Compound & Symmetry & Functional & Result \\
\hline
Tl3SbO3 & P21/c & r²SCAN+rVV10 & density 8.08 g cm⁻³; signed distance to the hull of all other phases (positive above) 38 meV per atom; E_coh 3.61 eV/atom \\
Sr₃Zn₂O₄Cl₂ & I4/mmm, No. 139 & r²SCAN & total magnetic moment per atom 0.00 Bohr magnetons per atom \\
Si: the Si(001) surface with 1 Br, 1 Cl, 1 Si and 1 H added, structure b08bd3 & - & our DFT code (PBEsol) & energy change from the start -0.32 eV \\
RbTl(IO3)2 & R3m & HSE & calculated band gap 3.90 eV \\
CuGa3S5 & C2 & r²SCAN & V/N 20.4 Å³/atom \\
SrCa2Bi2 & P-3m1 & r²SCAN & density 5.09 g cm⁻³; signed distance to the hull of all other phases (positive above) -22 meV per atom; E_coh 3.20 eV/atom \\
Be₂AsI & P3̄m1, No. 164 & HSE06+D3 & V/N 20.0 Å³/atom \\
Cs6LaSc(AsO4)4 & Pm & r²SCAN & density 4.95 g cm⁻³; signed distance to the hull of all other phases (positive above) 14 meV per atom; E_coh 4.63 eV/atom \\
H–Si–(μ-S)–Si(O)–H dimer configuration with +1% applied strain & - & Quantum ESPRESSO (PBE, equivalent core) & Si 2p core-level shift of the right atom 1.16 eV \\
RbCaSb & P4/nmm, No. 129 & r²SCAN+rVV10 & total magnetic moment per atom 0.00 Bohr magnetons per atom \\
V₈Al₄C₃N & P3̄m1, No. 164 & r²SCAN & formation energy -0.66 eV/atom \\
Be/O co-doped BP (Be: 10^18 cm⁻³, O: 10^16 cm⁻³, growth temperature: 1100 °C, anion share: 1) & - & VASP (PBEsol) & log10 of the p-type carrier density in 1/cm³ 17.83; acceptor binding energy 0.0710 eV; base-10 logarithm of the compensating charge per cubic centimeter 15.31 \\